Computed values

Within RPBE//rev-vdW-DF2, the reaction Al(CH3CH(CH2)CH3)2(iPr-amd)* → Al(CH3CH(CH2)CH3)(iPr-amd)* + CH3CH(CH2)CH3* on Al-terminated NiAl(100) (iPr-amd: N,N'-diisopropylacetamidinate) is found to have a transition-state level on the energy profile, with the gas-phase reactant as zero of 1.54 eV.

the reaction Ir(cod)(Cp)* → Ir(cyclo[CCHCHCHCH])(cod)* + H* on Ir(111) precovered with 5.6 CO per nm² (1.61 nm² cell, cod: 1,5-cyclooctadiene) was studied in RPBE//rev-vdW-DF2 (remark: the barrier may be too low, as DFT didn't follow the whole path; any barrier to entering the layer is left out), where its transition-state level on the energy profile, with the gas-phase reactant as zero equals 1.34 eV.

the reaction Mo((CH3)3CN)2Cl2* → Mo((CH3)3CN)Cl2* + (CH3)3CN* on Mo(110) precovered with 3.4 C2H5 per nm² (cell cross-section 1.75 nm^2) was studied in rev-vdW-DF2 (remark: this method missed its lab check on clean surfaces' barriers), where its transition-state level on the energy profile, with the gas-phase reactant as zero equals -3.27 eV and its transition-state energy relative to that on the clean surface, both referenced to the gas phase equals 1.83 eV.

Within RPBE//rev-vdW-DF2, Si₃H₈* dissociation to SiH₃SiHSiH₃* + H* on the (110) face of Si-terminated Mo₃Si carrying 3.7 PF₃ per nm² (cell cross-section 1.35 nm^2) (remark: the barrier may be too high, as the path starts above the reactants' lowest state; the layer rearranges into a higher form than its reference, and a lower one may exist) is found to have a transition-state level on the energy profile, with the gas-phase reactant as zero of 1.45 eV and a transition-state energy relative to that on the clean surface, both referenced to the gas phase of 1.87 eV.

the reaction SiH3CH3* → SiH2CH3* + H* on Si-terminated CoSi2(111) precovered with 2.7 Me-amd per nm² (1.49 nm² cell, Me-amd: N,N'-dimethylacetamidinate) was studied in RPBE//rev-vdW-DF2 (remark: the layer has a lower arrangement that the search missed; counts from the reactant's rearranged layer; the top may be too high, as its layer is in a higher form than the reactant's), where its transition-state level on the energy profile, with the gas-phase reactant as zero equals 1.80 eV.

the reaction Ti(CH3)2Cp2* → Ti(CH3)2(Cp)* + (Cp)* on Si-terminated C54-TiSi2(111) precovered with 5.5 I per nm² (1.82 nm² cell) was studied in rev-vdW-DF2 (remark: this method missed its lab check on clean surfaces' barriers; DFT didn't follow the whole path), where its transition-state level on the energy profile, with the gas-phase reactant as zero equals 0.90 eV.

Within rev-vdW-DF2, the step CH₃CH₂I* → CH₃CHI* + H* on DMPD-precovered Ru(0001) (1.3 DMPD/nm²) (1.59 nm² cell, dmpd: 2,4-dimethylpentadienyl) (remark: this method missed its lab check on clean surfaces' barriers; any barrier to entering the layer is left out; only an estimate, as no saddle converged; further bonds break past the saddle) is found to have a transition-state level on the energy profile, with the gas-phase reactant as zero of -0.36 eV.

the reaction Al(C2H5)3* → Al(C2H5)2* + C2H5* on Al-terminated Al3Ta(110) precovered with 7.2 CH3 per nm² (1.4 nm² cell) was studied in rev-vdW-DF2 (remark: this method missed its lab check on clean surfaces' barriers; the layer has a lower arrangement that the search missed; only an estimate, as no saddle converged), where its transition-state level on the energy profile, with the gas-phase reactant as zero equals 1.04 eV.

the decomposition step of surface-bound cyclic CH₂CH₂CH₂CH₂CH₂CH₂ to cyclic CH₂CH₂CH₂CH₂CH₂CH plus adsorbed H on Si/Ti-terminated Ti₅Si₃(0001) was studied in RPBE//rev-vdW-DF2 (remark: the program warned about an electronic state), where its transition-state level on the energy profile, with the gas-phase reactant as zero equals 1.07 eV.

the elementary step RhCl(CO)₂* → Rh(CO)₂* + Cl* on CH₃-covered Rh(111) with 6.0 preadsorbed CH₃ per nm² (cell cross-section 1.01 nm^2) was studied in r²SCAN+rVV10//rev-vdW-DF2 (remark: the same calculation in rev-vdW-DF2 missed its lab check on clean surfaces' barriers; the layer rearranges into a higher form than its reference, and a lower one may exist; the search may have missed a lower arrangement of the layer; any barrier to entering the layer is left out; the slab's lower magnetic state isn't used), where its transition-state level on the energy profile, with the gas-phase reactant as zero equals -2.96 eV.

Within rev-vdW-DF2, SiH₄* dissociation to SiH₃* + H* on the (101̄2) face of Si-terminated TaSi₂ carrying 7.9 CH₃ per nm² (cell cross-section 1.53 nm^2) (remark: this method missed its lab check on clean surfaces' barriers; the layer has a lower arrangement that the search missed; the surface itself rearranges; the layer rearranges into a higher form than its reference, and a lower one may exist; any barrier to entering the layer is left out) is found to have a transition-state level on the energy profile, with the gas-phase reactant as zero of -0.61 eV.

Within r²SCAN+rVV10//rev-vdW-DF2, the reaction NiCp(NO)* → Ni(Cp)* + NO* on Si-terminated NiSi2(111) precovered with 7.8 Cl per nm² (cell cross-section 1.15 nm^2) (remark: the same calculation in rev-vdW-DF2 missed its lab check on clean surfaces' barriers; the surface itself rearranges; the layer rearranges into a higher form than its reference, and a lower one may exist; any barrier to entering the layer is left out; only an estimate, as no saddle converged) is found to have a transition-state level on the energy profile, with the gas-phase reactant as zero of 0.49 eV.

Within optB88-vdW//rev-vdW-DF2, the reaction Cu(P(CH3)3)(Cp)* → Cu(P(CH3)3)* + (Cp)* on Al-terminated θ-CuAl2(001) precovered with 21.9 Cu per nm² (cell cross-section 1.83 nm^2) (remark: the same calculation in rev-vdW-DF2 missed its lab check on clean surfaces' barriers; the layer has a lower arrangement that the search missed; the saddle has no imaginary mode on a rigid slab; the layer is metastable) is found to have a transition-state level on the energy profile, with the gas-phase reactant as zero of -2.74 eV and a transition-state energy relative to that on the clean surface, both referenced to the gas phase of -0.83 eV.

Within optB88-vdW//rev-vdW-DF2, the reaction AlI3* → AlI2* + I* on Al-terminated γ-TiAl(110) precovered with 4.4 N(CH3)2 per nm² (cell cross-section 1.37 nm^2) (remark: the same calculation in rev-vdW-DF2 missed its lab check on clean surfaces' barriers; the saddle has no imaginary mode on a rigid slab; the layer rearranges into a higher form than its reference, and a lower one may exist; any barrier to entering the layer is left out) is found to have a transition-state level on the energy profile, with the gas-phase reactant as zero of 0.16 eV.

Al(CH₃)₂Cl* → Al(CH₃)₂* + Cl* on F-precovered Al/Rh-terminated RhAl(110) (11.9 F/nm²) (cell cross-section 1.01 nm^2) was studied in r²SCAN+rVV10//rev-vdW-DF2 (remark: the same calculation in rev-vdW-DF2 missed its lab check on clean surfaces' barriers; the layer has a lower arrangement that the search missed; the surface itself rearranges; may include a further rebuilding of the surface; any barrier to entering the layer is left out), where its transition-state level on the energy profile, with the gas-phase reactant as zero equals -1.62 eV.

SiH₄* → SiH₃* + H* on I-precovered, Si-terminated tetragonal MoSi₂(112) (6.5 I/nm²) (cell cross-section 1.24 nm^2) was studied in RPBE//rev-vdW-DF2 (remark: the layer has a lower arrangement that the search missed; the surface itself rearranges), where its transition-state level on the energy profile, with the gas-phase reactant as zero equals 1.97 eV.

Within RPBE//rev-vdW-DF2, the reaction Ni(iPr-dad)2* → Ni(iPr-dad)* + iPr-dad* on Ni/Si-terminated NiSi(111) precovered with 3.9 I per nm² (1.54 nm² cell, iPr-dad: 1,4-diisopropyl-1,4-diazabutadiene) (remark: a lower path may have been missed; any barrier to entering the layer is left out) is found to have a transition-state level on the energy profile, with the gas-phase reactant as zero of 1.82 eV.

the reaction HCl* → Cl* + H* on Si-terminated PtSi(011) (axes b < a < c) precovered with 10.1 F per nm² (1.58 nm² cell) was studied in rev-vdW-DF2 (remark: this method missed its lab check on clean surfaces' barriers; the layer has a lower arrangement that the search missed; the barrier may be far too high, as the path may not begin at the reactant's lowest pose; the surface itself rearranges; counts from the reactant's rearranged layer; the top may be too high, as its layer is in a higher form than the reactant's; may include a further rebuilding of the surface; the saddle is mainly another motion than the bond's breaking), where its transition-state level on the energy profile, with the gas-phase reactant as zero equals 0.42 eV and its transition-state energy relative to that on the clean surface, both referenced to the gas phase equals 0.52 eV.

H₂* dissociation to 2 H* on CoSi(100) (Co/Si termination, 8.5 Cl/nm² precoverage) (cell cross-section 1.17 nm^2) was studied in r²SCAN+rVV10//rev-vdW-DF2 (remark: the same calculation in rev-vdW-DF2 missed its lab check on clean surfaces' barriers; the surface itself rearranges; any barrier to entering the layer is left out; the slab's lower magnetic state isn't used), where its transition-state level on the energy profile, with the gas-phase reactant as zero equals -0.12 eV.

the reaction SiH2(CH3)2* → SiH2CH3* + CH3* on Pt(111) was studied in RPBE//rev-vdW-DF2 (remark: the path may rise further; it probably has a faster way to split; only an estimate, as no saddle converged; a reactant or product has no intact minimum; further bonds break past the saddle), where its transition-state level on the energy profile, with the gas-phase reactant as zero equals 0.81 eV.